Simulation summary

compound & symmetry & case & functional & remark & result \\
\hline
Ag$_2$SrTe$_2$ & P$\bar{3}$m1 & - & DFT-PBEsol & without LO-TO splitting & top optical phonon 130 cm-1 \\
HfVCS & P-6m2 & on the lattice of HfNbCS & DFT-r2SCAN & - & density of states within about 0.2 eV of the Fermi level 0.493 states/eV per atom \\
ZrAgAl & P-6m2 & +0.75% uniaxial strain along [0001] & BLYP & without LO-TO splitting & top optical phonon 279 cm-1 \\
Ni$_3$La$_2$Ge & P$\bar{6}$m2 & -1% isotropic strain within the (0001) plane & DFT-r2SCAN & - & strain normal to the (0001) plane 0.979 % \\
CuYOS & R$\bar{3}$m & - & MACE-MPA-0 (machine-learned potential) & - & volume 15.9 Å³/atom \\
ordered In$_{0.5}$Ga$_{0.5}$Se & P3m1 & - & HSE06+D3 & without LO-TO splitting & top optical phonon 272 cm-1 \\
InZnRbBr$_6$ & P312 & - & DFT-HSE06 & without LO-TO splitting & top optical phonon 194 cm-1 \\
lithium hydrogen selenide & Cc & ε_[001] = -1.6%, uniaxial & DFT-r2SCAN & - & volume 18.1 Å³/atom \\